Simulation summary

crystal & symmetry & functional & a$_{exc}$ (Wannier-Mott) [Å] & Wannier-Mott exciton binding energy [eV] \\
\hline
BiBr$_3$ & C2/m, no. 12 & the Wannier-Mott model (on r2SCAN's masses and permittivity) & 4.7 & 0.329 \\